At the r2SCAN+rVV10 level, the (12-32) surface of Rb4MgBr6 (space group R-3c) shows a surface energy per unit area of 0.27 J/m².
According to G0W0@r2SCAN (with r2SCAN's spin-orbit coupling added), Sr5Sb2O2 (space group Ima2) has a calculated direct QP gap (G₀W₀+SOC) of 2.43 eV and a calculated minimum direct gap minus fundamental gap from G0W0 with spin-orbit coupling of 0.07 eV.
According to DFT (PBEsol), ScPt2In2 (space group P-3m1) has a G-modulus of 50 GPa and a Young's modulus of 133 GPa.
At the r2SCAN+U with independent particles and HSE06's gap, at long wavelengths level, MnTeO3 (space group Pnma) (gap: HSE06, wavelength: 589, thickness: 500) shows a long-wavelength refractive index (IPA) of 2.14 and an IPA birefringence Δn(0) in the static limit of 0.122.
At the DFT (r2SCAN) level, YNiB4 (space group I4/mmm) shows a net magnetization of 0.00 μB per atom.
According to DFT (r2SCAN), Y4Ga2O (space group P21/m) has a density ρ of 4.97 g/cm^3, an energy above the lowest-energy combination of other phases of 60 meV per atom, an E_coh of 4.90 eV atom⁻¹ and a N(EF) of 0.33 per eV per atom.
At the DFT (r2SCAN) level, VNi7Si16 (space group Fm-3m) shows a maximum local moment m_max of 0.43 μB, a spontaneous magnetization of 0.00 T, a modulus of the electron spin polarization P(EF) of 0.00 % and a FM stabilisation energy against the most favourable competing order of -15 meV per magnetic atom.
According to band alignment in G0W0 (on r2SCAN's bands), the (110) face of Mg2HgZnSe4 (space group I-42m) (remark: from the mean of two faces 0.4 eV apart) has a G₀W₀ ionization energy (IE) of the lowest-energy facet of 7.14 eV and an electron affinity χ at the G_0W_0 level of 4.59 eV.
According to r2SCAN+rVV10, the (001) face of CeHf2N4 (space group Cmcm) has a surface energy per unit area of 1.84 J/m².
At the DFT (r2SCAN) level, CsY2CuS4 (space group Cmcm) shows a B0 of 58 GPa.
At the the study of adsorption in HSE06 (starting from r2SCAN's structures) level, the (100) face of CdZn3S4 (space group P-43m) shows an energy of adsorption of CO from the Heyd–Scuseria–Ernzerhof (HSE06) functional of -0.13 eV.
At the DFT (r2SCAN) level, Ra3Nb4O13 (space group C2/c) shows a net magnetization of 0.00 μB per atom.
According to DFT (r2SCAN), the (110) face of scheelite-type CeGeO4 has a surface energy per unit area of 1.02 J/m².
At the DFT (r2SCAN) level, V5Ru6Ge (space group P2/m) shows a maximum local moment m_max of 0.84 μB, a spontaneous magnetization of 0.00 T, a modulus of the electron spin polarization P(EF) of 0.00 % and a FM stabilisation energy against the most favourable competing order of -11 meV per magnetic atom.
According to the study of a defect (r2SCAN+rVV10, against HSE06's band edges), a H_{i} center in Zn2Sn2SbP3 (space group C2) has a defect formation energy (DFE) with EF at the center of the band gap, under defect-favoring growth conditions of 1.45 eV.
According to G0W0@r2SCAN (with r2SCAN's spin-orbit coupling added), Sr3MgSe4 (space group P4/mmm) has a calculated direct QP gap (G₀W₀+SOC) of 3.46 eV and a calculated minimum direct gap minus fundamental gap from G0W0 with spin-orbit coupling of 0.00 eV.
According to r2SCAN+rVV10, Ba3CdGa (space group Cmcm) has a V/N of 42.6 Å³ per atom.
According to DFT (r2SCAN), Mg2ZrCu (space group I4/mmm) has a Wulff shape elongation of 1, a flatness of the equilibrium crystal habit of 1.13, a proportion of the equilibrium particle surface occupied by the dominant facet type of 20 %, an area-weighted mean surface energy from the Wulff construction of 1.412 J/m², a formation energy E_f of 5 nm NPs of 0.130 eV atom⁻¹ and a sphericity of the Wulff shape of 0.96.
At the r2SCAN0 level, Al2Si2O7 (space group C2/c) shows a V/N of 10.3 Å³ per atom.
According to spin-polarised G0W0@HSE06, pyrophanite (MnTiO3) (space group R-3) (start: HSE06) has an energy of the lowest unoccupied d state relative to the CBM (G0W0 on HSE06) of 0.00 eV.
According to r2SCAN+U, RbCrF6 (space group R-3) has a B0 of 18 GPa.
At the evGW0 from r2SCAN level, Bi3InO6 (space group R-3) shows a lowest direct quasiparticle bandgap at the evGW₀ level of 3.82 eV.
According to DFT (r2SCAN), the (101) face of Ba2WO5 (space group Pnma) has a surface energy per unit area of 0.51 J/m².
According to RPBE, the (0001) face of O3-NaTiO2 (slab: large) has a ΔE_H (RPBE) of -0.29 eV.
At the DFT (PBEsol) level, the (001) face of TiPd2 (space group I4/mmm) shows a surface energy per unit area of 1.92 J/m².
At the r2SCAN+rVV10 level, TaCu (space group P4/nmm) shows a B0 of 193 GPa.
According to r2SCAN+rVV10, InAsTe3 (space group R3m) has a V/N of 32.7 Å³ per atom.
According to the study of adsorption in HSE06 (starting from r2SCAN+rVV10's structures), the (011) face of Zr3PtC (space group Cmcm) has an energy of adsorption of CO from the Heyd–Scuseria–Ernzerhof (HSE06) functional of -2.87 eV.
According to DFT (r2SCAN), the (110) face of Ag2GaSe3 (space group Cc) has a r2SCAN molecular adsorption energy of H2O of -0.36 eV.
At the r2SCAN+rVV10 level, In4Se3S2 (space group C2/m) (remark: with most of the surface rearranged) shows a Wulff shape elongation of 1.32, a flatness of the equilibrium crystal habit of 1.08, a proportion of the equilibrium particle surface occupied by the dominant facet type of 29 %, an area-weighted mean surface energy from the Wulff construction of 0.352 J/m², a formation energy E_f of 5 nm NPs of -0.573 eV atom⁻¹ and a sphericity of the Wulff shape of 0.89.
According to DFT (r2SCAN), the (001) face of HfZr2N (space group Cmc21) (remark: on the second side of (001), O next to Hf and Zr, H to N) has an E_ads(dissociated H2O, adjacent fragments, r2SCAN) of -3.13 eV.
According to DFT (r2SCAN), Sr8Y3Cu8GaNb4O32 (space group Imm2) has a density ρ of 5.88 g/cm^3, an energy above the lowest-energy combination of other phases of 34 meV per atom and an E_coh of 5.70 eV atom⁻¹.